r²SCAN gives an O atom (bonded to 3 In and 1 Zn; 3.28 Å from the defect) at two interstitial H from a split H2 (charge 0; as one H on metal and a hydroxyl; the metals nearest to either H are Zn at 1.8 Å, In at 2.0 Å, Zn at 2.5 Å, In at 2.6 Å and In at 2.6 Å) in amorphous ternary oxide containing indium and zinc in a mole ratio of 2 to 1 (remark: such values missed their lab check; a learned potential made the glass) an electric quadrupole coupling constant C_Q of the O-17 nucleus of -1.77 MHz and an EFG asymmetry parameter η of 0.69.